Simulation summary

| crystal | symmetry | method | remark | mixing energy relative to Si$_{6}$CGe$_{5}$ and Si$_{6}$CSn$_{5}$ in the C2 structure [meV atom⁻¹] |
|---|---|---|---|---|
| Si$_{6}$CSn$_{2}$Ge$_{3}$ | No. 5 | N12 | doubtful: it includes the strain energy of another functional's geometry | 15.26 |